Calculated properties

compound & space group & system & functional & remark & volume [Å³ per atom] \\
\hline
AuAg2PdIn & R3m & -2.4% biaxial strain in the (0001) plane & MACE-MPA-0 (machine-learned potential) & - & 18.1 \\
ZnSnO2 & Pmm2 & - & SevenNet-l3i5+D3(BJ) (machine-learned potential) & - & 16.6 \\
ordered In0.75Al0.25Sb & Pmm2 & biaxially strained by -1.5% in the (100) plane & PBEsol & - & 32.2 \\
ordered CdSe0.8Te0.2 & I-4m2 & - & PBEsol & - & 29.4 \\
MgCuO2 & P-6m2 & - & PBE & - & 11.4 \\
TaWS4 & P-6m2 & biaxially strained by +1.5% in the (0001) plane & PBE+D3(BJ) & - & 18.6 \\
ZrRuSi2 & Pmc21 & - & PBEsol & - & 15.5 \\
Cd3O2Se & P-3m1 & - & WC & - & 15.9 \\
YScN2 & Cm & - & PBE & - & 13.2 \\
Sr2CdReO6 & Fm-3m & - & PBEsol & - & 13.8 \\
CuC2N2Te2 & C2/m & - & LDA & - & 19.5 \\
WTi2VS8 & Cmm2 & biaxially strained by +2.4% in the (001) plane & GFN1-xTB (tight binding) & doubtful: it relaxed to a cell whose proportions differ from the given one's by over 8% & 18.8 \\